formula, symmetry, case, functional, remark, result
Al7BN8, Cm, "Nb on B's site, an ordered alloy", DD-RSH-CAM, -, "nearest-neighbour Nb–N distance, charge state -1 2.16 angstrom; off-center displacement of Nb (charge state -1) 0.31 angstrom; nearest-neighbour Nb–N distance, charge state -2 2.07 angstrom; off-center displacement of Nb (charge state -2) 0.35 angstrom; nearest-neighbour Nb–N distance, charge state -3 2.15 angstrom; off-center displacement of Nb (charge state -3) 0.29 angstrom"
the transition state of the gas-phase protolysis SiCl(CH3)(OCH3)2 + CH3OH → SiCl(OCH3)3 + CH4, -, singlet path, ωB97X-D3(BJ), -, bond-forming H···C distance 1.45 angstrom; forming-bond H-C Mayer BO 0.36
"Y/H co-doped HfO2 (antipolar o-phase, Pbca, 6.25% Y on cation sites, 3.12% H on anion sites)", -, "fully relaxed Hf30Y2O62H2 supercell, one special quasi-random structure", PBEsol, not checked against measurements, "energy difference from the polar Pca2_1 phase, E − E(Pca2_1) -12.9 meV per formula unit"
the aqueous oxidation of the Si-Ge bond of Si(OH)3-Ge(SiH3)3 (a cluster model of SiGe) by peracetic acid, -, "3 further explicit waters, etchant at 1 mol/L, multistep oxidation", LC-ωPBE-D3(BJ)/SMD//B3LYP-D4, this method missed its lab check, "G(reactant complex) − G(separated reactants) at 25 °C 14.5 kJ mol⁻¹; relative Gibbs energy of TS1 (Si-O bond forming and H transfer, 25 °C, separated reactants taken as zero) 75.1 kJ mol⁻¹; relative Gibbs energy of the intermediate adduct (25 °C, separated reactants taken as zero) 69.1 kJ mol⁻¹; Gibbs free energy of TS2 (Ge–O bond formation, Si–Ge and O–O bond cleavage) relative to the separated reactants at 25 °C 89.4 kJ mol⁻¹; Gibbs free energy of the product complex relative to the separated reactants at 25 °C -434.0 kJ mol⁻¹"
clean Cu(110) single-crystal surface, -, "ordered monolayer of the carboxylic acid C13H26O2 (R-COOH → RCOO* + ½ H2, R = dodecyl), 3.72 molecules/nm², 1 per cell", rev-vdW-DF2, not checked against measurements; a thicker slab binds a little more weakly, "per-molecule reaction energy ΔE_r (from the uncoated surface and gaseous reactant, ΔE_r < 0 favorable) -2.07 eV; monolayer formation energy per unit area from the uncoated surface and the gas (negative if favourable) -7.7 eV/nm²"
reaction Ru(C2H5)Cp(CO)2* → RuCp(CO)2* + C2H5* on Ru(10-15) precovered with 8.9 O per nm², -, 1.69 nm² of surface per periodic cell, rev-vdW-DF2, "the layer has a lower arrangement that the search missed; the program warned about an electronic state; the layer rearranges into a higher form than its reference, and a lower one may exist; the search may have missed a lower arrangement of the layer", transition-state Ru–C bond length for the bond being broken 3.33 angstrom; magnitude of the TS imaginary frequency with the slab atoms held fixed 131 cm⁻¹; transition-state net Bader charge of the adsorbate 0.18 e; zero-point energy correction to the forward activation energy -0.11 eV
amorphous indium gallium zinc oxide with an atomic ratio of In:Ga:Zn = 3:1:1, -, "Ga atom (bonded to 4 O; 3.42 Å from the defect) at an O vacancy (charge +2; the missing O was bonded to 3 In; nearest metals In at 2.4 Å, In at 2.5 Å, In at 3.0 Å, Zn at 3.1 Å and In at 3.2 Å)", HSE06 on r2SCAN geometries, such values missed their lab check; a learned potential made the glass, C_Q(⁷¹Ga) 19.8 MHz
BBr2 adsorbate on Mo(111), -, -, rev-vdW-DF2, "this method missed its lab check; some starts fell apart, so it may be short-lived", E_f [HBr(g)/BH3(g)/H2(g) reference] -3.49 eV
a-InGaO (In:Ga = 2:1), -, "O atom (bonded to 4 In; 3.73 Å from the defect) at interstitial H (charge -1; as a hydroxyl; nearest metals In at 2.4 Å, In at 2.5 Å, In at 2.5 Å, In at 2.6 Å and Ga at 3.0 Å)", r2SCAN, "not checked against measurements; a learned potential made the glass; metals trap two of the electrons, and in HSE06 such forms are almost never as stable as charge +1; includes a lasting rearrangement of the glass; without the cell's charged background, about 0.2 eV higher per unit of positive charge; with the core hole its sign may differ", initial-state O 1s binding energy relative to the average for oxygen in the defect-free film 0.00 eV; defect-induced initial-state shift in the O 1s binding energy of the same atom 0.23 eV
"one B atom on free-standing monolayer 1H-MoS2 with two S vacancies, one in each face and as close as they can be", -, where it lands, HSE06-D3(BJ) on r2SCAN+rVV10 geometries, -, total magnetic moment 1 μ_B; calculated HOMO–LUMO gap at the Γ point in a periodic sheet of 79 atoms 0.85 eV
the gas-phase dissociative electron attachment e⁻ + Pt(OH)(acac) → Pt(acac) + OH⁻, -, acac: acetylacetonato, B2GP-PLYP-D3(BJ)//ωB97X-D3(BJ), not checked against measurements, thermochemical onset at 0 K 1.87 eV
2H-MoTe2, -, Ni interstitial, r2SCAN+rVV10 with HSE06 band edges, a lower state may be missing; less sure for a partly filled d or f shell, donor level (0/+1) above E_v 0.31 eV; donor ionization energy (0/+1) 0.88 eV
polar-oriented GaN with SiO2 overlayers, -, Ga atom (bonded to 2 N at 1.95 to 1.98 Å and 1 Si at 2.44 Å; 2.3 Å from the defect's centre; 0.3 Å into the GaN from the interface at the Ga face (0001) of GaN) at an N vacancy (charge +1; 1.3 Å into the GaN from the interface at the Ga face (0001) of GaN) in a stack, PBEsol ΔSCF on HSE06 geometries, atoms' shifts narrowly missed their lab check; one small model of the interface; atoms move off their sites, "Ga 2p core-level shift relative to the same atom in the defect-free structure 0.90 eV; Ga 2p initial-state shift referenced to the same atom without the defect 1.20 eV; ΔE_B^final(Ga 2p), screening term only, vs. the same atom without the defect -0.30 eV"
amorphous indium gallium zinc oxide with an atomic ratio of In:Ga:Zn = 1:1:2, -, "O atom (of a hydroxyl; neighbours Ga at 1.85 Å (which has 4 O), Zn at 2.20 Å (4 O), In at 2.22 Å (5 O); H at 1.015 Å; 1.01 Å from the defect) at interstitial H (charge +1; as a hydroxyl; nearest metals Ga at 2.5 Å, In at 2.7 Å, Zn at 2.7 Å, Zn at 2.7 Å and Zn at 2.9 Å), 1 eV broadening applied, energy calibrant: measured ZnO peak", r2SCAN with a full core hole, such values missed their lab check; a learned potential made the glass, rising-edge energy at 0.25 Mb in the O K-edge absorption spectrum 533.37 eV; spectral centroid E_c of the oxygen K-edge absorption in the range 528 to 548 eV 539.97 eV; O K-edge absorption peak energy (single peak) 539.4 eV
"GaAlAs2:Be (P-4m2, 12.5% of Al sites, [Be] = 1.4×10²¹ cm⁻³)", -, "ordered alloy, periodically repeated neutral dopants, lattice constants fixed at the undoped r2SCAN values, no SOC", TASK on r2SCAN geometries, the same calculation in HSE06 missed its lab check, "calculated shift in band-gap energy when the undoped host is given as many holes, balanced by a uniform negative background charge 0.029 eV; hole effective mass from the plasma frequency (undoped host in jellium, same p) 0.507 m_0; unscreened plasma energy of the undoped host at the same hole concentration with a jellium background 1.93 eV"
W, Pm-3n, migration of the Zn interstitial, PBEsol on r2SCAN geometries, not checked against measurements, highest saddle-point energy along the Zn diffusion path relative to bulk Zn 6.99 eV
"shorted metal/Al0.67Sc0.33N/metal structure ((0001)-oriented wurtzite film, Ru(0001) electrodes)", -, "8 cation planes thick, ordered alloy with zigzag chains of the rarer cation, hcp Ru strained to fit the film, abrupt single-domain model, with 1/3 N removed for each outermost cation at its top interface, at the top electrode", TASK on r2SCAN+rVV10 geometries, the same calculation in r2SCAN+rVV10 missed its lab check; includes any change in the interface's bonding, electron barrier change ΔΦ_n upon polarization switching (away from the electrode minus toward it) 0.53 eV
a-InZnO (In:Zn = 2:1), -, "In atom (bonded to 6 O at 2.14 to 2.40 Å), undefected host, quenched structure no. 7", LAK on r2SCAN geometries, "such values missed their lab check, which had only other elements; a learned potential made the glass", C_Q (e²qQ/h) of ¹¹⁵In 168 MHz
monoclinic HfO2, P2_1/c, "pair made of Mg incorporated on the Hf sublattice and Y incorporated on the Hf sublattice, charge -1, atom: O with 1 O at 1.50 Å, 1 Mg at 2.08 Å, 1 Hf at 2.21 Å and 1 Y at 2.85 Å, 2.1 Å from the defect", r2SCAN ΔSCF, such values missed their lab check, O 1s initial-state CLS vs. the equivalent site in defect-free bulk 1.90 eV
wurtzite GaN with 16.7% Zn and 16.7% Zr on the cation sublattice, -, "(0001) epitaxial film, biaxial strain of +2%, alloy modelled by one Ga32Zn8Zr8N48 SQS, spatially uniform P reversal passing through hexagonal BN-like layers", HSE06 on r2SCAN+rVV10 geometries, -, calculated VBM–CBM gap (at the transition state) 2.51 eV
alpha-GaN, -, "pair made of P incorporated on the N sublattice and P incorporated on the N sublattice, charge +2, Cs symmetry, atom: the defect's P, with 4 Ga and 1 P as neighbours", r2SCAN, -, "highest single-atom vibrational wavenumber with all other atoms frozen 428 cm⁻¹; Einstein wavenumber along the intermediate principal axis (all other atoms fixed) 411 cm⁻¹; ν̃_E (softest axis, all other atoms fixed) 260 cm⁻¹"
aqueous-phase reaction of HF and H3O⁺ with the Si cluster model SiH2(OH)-SiH3 that breaks the Si–Si bond, -, "3 additional explicit water molecules, 1 M preassociated etchant, alternative associative pathway, not the lowest path found", ωB97M-V/SMD//B3LYP-D4, this method missed its lab check, "ΔG‡(25 °C, largest rise from reactants or any earlier minimum) 105.5 kJ mol⁻¹"
"SiO2(101) (α-cristobalite, 4.9 single silanols/nm²)", -, "band of the antisymmetric Si-O stretch of O bonded to La and two Si (one mode per cell) at the reacting site after the step La-O-H* + HfCl4 → La-O-HfCl3* + HCl (earlier: LaCp3 binds at O-H and loses Cp as CpH, then H2O replaces the grafted group's Cp with OH, releasing CpH (twice)), cell covering 1.6 square nanometres", rev-vdW-DF2, the product may have lower forms, average length of the stretching bonds 1.651 angstrom
reaction Hf(HN(CH3)2)(N(CH3)2)2(NH2)* → Hf(N(CH3)2)2(NH2)* + HN(CH3)2* on Hf/N-terminated HfN(100), -, -, r2SCAN+rVV10//rev-vdW-DF2, "the same calculation in rev-vdW-DF2 missed its lab check; the barrier may be far too high, as the top wasn't joined to the reactant; no saddle, as the path falls straight to the products", "barrier along the proposed path, relative to the adsorbed reactant 0.83 eV"
"O vacancy with 2 neighboring O replaced by 2 N, near the a-Al2O3/a-InGa3Zn2O8 interface", -, distance from interface 1 into the amorphous InGa3Zn2O8: 0.3 Å, TASK, one site in one model; involves a charge at which two N have bonded as N2 or its anion; includes a wider rearrangement of the stack; the same calculation in HSE06 missed its lab check, "trap energy E_T − E_V for the +5/+3 transition, with respect to the a-InGa3Zn2O8 valence band 1.12 eV"
reaction Al(CH3CH(CH2)CH3)3* → Al(CH3CH(CH2)CH3)2* + CH3CH(CH2)CH3* on Al-terminated θ-CuAl2(001) precovered with 1.6 hfac per nm², -, "1.83 nm² cell, hfac: hexafluoroacetylacetonate", r2SCAN+rVV10//rev-vdW-DF2, "the same calculation in rev-vdW-DF2 missed its lab check on clean surfaces' barriers; the surface itself rearranges; it may split as it lands; the barrier may be far too high, as the top wasn't joined to the reactant; no saddle, as the path falls straight to the products", "barrier along the proposed path, relative to the adsorbed reactant 0.03 eV"
bulk crystalline La2O3, P-3m1, etch reaction 1/2 La2O3(s) + 3 Htfac(g) → La(tfac)3(g) + 1.5 H2O(g) (tfac = trifluoroacetylacetonate), r2SCAN+rVV10, -, "overall reaction energy, normalised to the number of atoms removed -0.49 eV"
a-ZrO2/a-Al2O3 stack, -, O atom (bonded to 1 Al at 1.82 Å and 2 Zr at 2.08 to 2.13 Å; 2.5 Å from the defect's centre; at the interface) at an O vacancy (charge 0; 1.8 Å into the amorphous ZrO2 from the interface) in a stack, HSE06, one small model of the interface, ground-state IAO charge of O -0.82 e
"short-circuited metal-insulator-metal stack (metal: Pt(111), insulator: wurtzite Al0.67Sc0.33N(0001))", -, "8 cation planes thick, ordered alloy with zigzag chains of the rarer cation, fcc Pt strained to fit the film, abrupt single-domain model, with Hf in place of all the outermost cations at its top interface, polarized away from the top interface, planes counted from the interface that the polarization points away from", r2SCAN+rVV10, not checked against measurements, average atoms-in-molecules (AIM) charge per cation in cation layer 1 2.22 e; average atoms-in-molecules (AIM) charge per cation in cation layer 2 2.23 e; average atoms-in-molecules (AIM) charge per cation in cation layer 3 2.23 e; average atoms-in-molecules (AIM) charge per cation in cation layer 4 2.23 e; average atoms-in-molecules (AIM) charge per cation in cation layer 5 2.23 e; average atoms-in-molecules (AIM) charge per cation in cation layer 6 2.23 e
(111) face of Ge with one Ge–H bond per top-layer atom, -, "ordered monolayer of the alkene C8H8 (Ge-H* + R-CH=CH2 → Ge-CH2CH2R*, R = phenyl), 4.81 molecules/nm², 2 per cell", r2SCAN+rVV10 on rev-vdW-DF2 geometries, this kind of calculation missed its lab check; such changes were mostly too negative, "surface-dipole contribution to the work function change on coating (vacuum-level step, no band bending) -0.64 eV"
zircon-type HfSiO4, -, "Mn interstitial, μ_i = μ_i(pure element) for every species", HSE06, a lower state may be missing; a hybrid suits this metal reservoir poorly; not checked against measurements, formation energy in the 0 charge state with the Fermi level at the valence band maximum 5.48 eV; formation energy in the -1 charge state with the Fermi level at the valence band maximum 11.63 eV; formation energy in the -2 charge state with the Fermi level at the valence band maximum 17.88 eV; formation energy in the -3 charge state with the Fermi level at the valence band maximum 24.27 eV
bare anatase TiO2(101) slab, -, "ordered monolayer of the phosphonic acid C12H24F3O3P (R-PO(OH)2 → RPO3H* + H*, R = 12,12,12-trifluorododecyl, H* on a surface anion), 3.88 molecules/nm², 3 per cell", rev-vdW-DF2, "not checked against measurements; protons moved, so the layer isn't quite the equation's product", "per-molecule reaction energy ΔE_r (from the uncoated surface and gaseous reactant, ΔE_r < 0 favorable) -3.01 eV; monolayer formation energy per unit area from the uncoated surface and the gas (negative if favourable) -11.7 eV/nm²"